the gas-phase dissociative ionization e⁻ + Ti(NHtBu)(OMe)3 → Ti(NHtBu)(OMe)2 + OCH3⁺ (rearranged) + 2 e⁻ | ωB97M-V//ωB97X-D3(BJ) (remark: not checked against measurements) | thermochemical threshold at 0 K: 11.08 eV
gas-phase dissociative ionization e⁻ + SbMe2(NEtMe) → SbMe2 + NEtMe⁺ (rearranged) + 2 e⁻ | ωB97M-V//ωB97X-D3(BJ) (remark: not checked against measurements) | thermochemical threshold at 0 K: 7.38 eV
gas-phase electron-impact dissociative ionization e + HfCl3(O2CH) → HfCl3⁺ + O2CH + 2e | CCSD(T)//ωB97X-D3(BJ) (remark: not checked against measurements) | thermochemical threshold at 0 K: 13.59 eV
the gas-phase dissociative electron attachment e⁻ + Ti(SiMe3)(OMe)3 → Ti(SiMe3)(OMe)2⁻ + OCH3 | ωB97M-V//ωB97X-D3(BJ) (remark: not checked against measurements) | thermochemical threshold at 0 K: 3.58 eV
ion-pair production of Cl⁻ and the loosely bound complex [MoCl4(SH)]⁺ from MoCl5(SH) by electron impact in the gas phase | CCSD(T)//ωB97X-D3(BJ) (remark: not checked against measurements; some of this molecule's thresholds have a large triples correction) | thermochemical threshold at 0 K: 5.62 eV
gas-phase dissociative ionization e⁻ + CrO2(OiPr)2 → CrO2(OiPr) + OiPr⁺ (rearranged) + 2 e⁻ | PBE0-D3(BJ)//ωB97X-D3(BJ) (remark: not checked against measurements; the double hybrid and the other functionals disagree) | thermochemical threshold at 0 K: 8.64 eV
gas-phase dissociative ionization e⁻ + Mo(PhEt) → Mo⁺ + PhEt + 2 e⁻, PhEt: ethylbenzene | CCSD(T)//ωB97X-D3(BJ) (remark: not checked against measurements; some of this molecule's thresholds have a large triples correction) | thermochemical threshold at 0 K: 8.45 eV
gas-phase dissociative ionization e⁻ + Se(NH2)(OtBu) → Se(OtBu)⁺ + NH2 + 2 e⁻ | B2GP-PLYP-D3(BJ)//ωB97X-D3(BJ) (remark: not checked against measurements) | thermochemical threshold at 0 K: 10.60 eV
gas-phase ion-pair formation e⁻ + Mo(NMe2) → Mo⁻ + NMe2⁺ (rearranged) + e⁻ | B2GP-PLYP-D3(BJ)//ωB97X-D3(BJ) (remark: not checked against measurements) | thermochemical threshold at 0 K: 7.49 eV
the gas-phase ion-pair formation e⁻ + CoCp(CO)(py) → CoCp(py)⁻ + CO⁺ + e⁻, py: pyridine | ωB97M-V//ωB97X-D3(BJ) (remark: not checked against measurements; the double hybrid and the other functionals disagree; a ground state's spin is unsure; spin-contaminated) | thermochemical threshold at 0 K: 14.60 eV
reaction NbCl5(C2H4)(g) + e⁻ → NbCl5⁻(g) + C2H4(g) | PBE0-D3(BJ)//ωB97X-D3(BJ) (remark: not checked against measurements) | thermochemical threshold at 0 K: -2.90 eV
the gas-phase dissociative electron attachment e⁻ + Cr(CO)5(PH3) → Cr(CO)5⁻ + PH3 | PBE0-D3(BJ)//ωB97X-D3(BJ) (remark: not checked against measurements; the double hybrid and the other functionals disagree) | thermochemical threshold at 0 K: -0.63 eV